Computed values

Q: What does DFT-r2SCAN give for La substituting for Y in YAlO3 [Imma] (1 in 8)?
A: The ΔE$_{sub}$ is 0.2 eV.

Task: estimate the DFT (LDA) result for a phosphorus atom occupying a selenium lattice site (PSe) in Mo$_{2}$S$_{2}$SeTe [P3m1] (1 out of 4) (remark: doubtful: it includes the strain energy of another functional's geometry).
Answer: ΔE$_{sub}$ 0.9 eV

Task: estimate the DFT-PBE result for a hafnium atom occupying an yttrium lattice site (HfY) in YAuCu$_{4}$ [F$\bar{4}$3m] (1 out of 4).
Answer: ΔE$_{sub}$ 0.5 eV

Q: What does PET-OMat-S (machine-learned potential) give for Hf substituting for Zr in Zr3Ge3N8 [R3] (1 in 6)?
A: The ΔE$_{sub}$ is -0.2 eV.

Task: estimate the DFT-r2SCAN result for a tantalum atom occupying a tungsten lattice site (TaW) in ordered Mo$_{0.5}$W$_{0.5}$O$_{3}$ [P4mm] (1 out of 4) (remark: doubtful: it includes the strain energy of another functional's geometry).
Answer: ΔE$_{sub}$ -0.7 eV

Q: What does DFT-PBEsol give for an antimony atom occupying a germanium lattice site (SbGe) (site 3 of 11) in Ge$_{11}$Si [P1] (1 out of 22) (remark: doubtful)?
A: The ΔE$_{sub}$ is 0.6 eV.

Q: What does DFT (LDA) give for an iron atom occupying a cobalt lattice site (FeCo) in PdCoO$_{2}$ delafossite (1 out of 7) (remark: doubtful: it includes the strain energy of another functional's geometry)?
A: The ΔE$_{sub}$ is -0.1 eV.

Task: estimate the DFT-r2SCAN result for Zn substituting for Ni (site 3 of 3) in CuNiS2 [P3m1] (1 in 9) (remark: doubtful: it includes the strain energy of another functional's geometry).
Answer: ΔE$_{sub}$ -0.4 eV

Q: What does revPBE give for an iridium atom occupying a ruthenium lattice site (IrRu) in TaRu$_{2}$Al [P4/mmm] (1 out of 16) (remark: doubtful: it includes the strain energy of another functional's geometry)?
A: The ΔE$_{sub}$ is 0.0 eV.

Task: estimate the DFT-PBEsol result for S substituting for B (6-fold site) in MnIrB2P2 [P1] (1 in 12).
Answer: ΔE$_{sub}$ -0.8 eV

Task: estimate the optB86b-vdW result for As substituting for Se (site 1 of 6) in HfZrSnSe6 [P3m1] (1 in 24) (remark: doubtful: it includes the strain energy of another functional's geometry).
Answer: ΔE$_{sub}$ 1.5 eV

Task: estimate the PBE+D3 result for Se substituting for Br in KBr [R-3m] (under -2.4% of biaxial strain in the (111) plane, 1 in 16) (remark: doubtful: it includes the strain energy of another functional's geometry).
Answer: ΔE$_{sub}$ 3.5 eV

Q: What does DFT-PBE give for a germanium atom occupying an antimony lattice site (GeSb) in GaAlAsSb [Pmm2] (biaxial ε$_{∥}$ = -3% on (001) ≡ {001}_tet, doping level 1/8) (remark: doubtful)?
A: The ΔE$_{sub}$ is 0.4 eV.

Task: estimate the r2SCAN+SOC result for a bismuth atom occupying a niobium lattice site (BiNb) in BaNbS$_{3}$ [P6$_{3}$/mmc] (1 out of 6) (remark: doubtful: it includes the strain energy of another functional's geometry).
Answer: ΔE$_{sub}$ 3.5 eV

Task: estimate the PET-MAD-S 1.6 (machine-learned potential) result for an indium atom occupying an aluminum lattice site (InAl) in ruthenium monoaluminide [P4/mmm] (-2.4% biaxial strain in the (001) plane, 1/16 doping).
Answer: ΔE$_{sub}$ 2.3 eV

Q: What does DFT-PBE give for Pb substituting for Al in SrAl2Si2 [P-3m1] (1 in 12) (remark: doubtful: it includes the strain energy of another functional's geometry)?
A: The ΔE$_{sub}$ is 1.4 eV.

Task: estimate the PET-OMat-S (machine-learned potential) result for an antimony atom occupying a cadmium lattice site (SbCd) (site 1 of 2) in MgCd$_{2}$ZnO$_{4}$ [P3m1] (1 out of 8).
Answer: ΔE$_{sub}$ 0.5 eV

Q: What does RPBE give for Cu substituting for Cd in zinc-blende CdTe [F-43m] (1 in 16) (remark: doubtful: it includes the strain energy of another functional's geometry)?
A: The ΔE$_{sub}$ is 1.6 eV.

Q: What does DFT-PBEsol give for a zirconium atom occupying a lutetium lattice site (ZrLu) in LuCu$_{5}$ [I$\bar{4}$m2] (-2% biaxial strain in the (001) plane, 1/4 doping) (remark: doubtful)?
A: The ΔE$_{sub}$ is 0.3 eV.

Task: estimate the DFT-PBEsol result for Li substituting for Zn in Zn2C [Pnnm] (1 in 16).
Answer: ΔE$_{sub}$ -0.6 eV

Task: estimate the DFT-r2SCAN result for an aluminum atom occupying a ruthenium lattice site (AlRu) in LaSc$_{2}$RuO$_{6}$ [R3] (1 out of 4) (remark: doubtful: it includes the strain energy of another functional's geometry).
Answer: ΔE$_{sub}$ -6.5 eV

Task: estimate the TPSS result for a gallium atom occupying a zinc lattice site (GaZn) in Mg$_{2}$Zn$_{2}$S$_{3}$Te [Amm2] (1 out of 8) (remark: doubtful: it includes the strain energy of another functional's geometry).
Answer: ΔE$_{sub}$ 1.2 eV

Task: estimate the DFT-PBE result for Ge substituting for Al in WOs2Al [Fm-3m] (1 in 8).
Answer: ΔE$_{sub}$ 1.8 eV

Q: What does MACE-MPA-0 (machine-learned potential) give for a lutetium atom occupying an yttrium lattice site (LuY) in cubic Laves phase yttrium dialuminide (1 out of 8)?
A: The ΔE$_{sub}$ is 0.2 eV.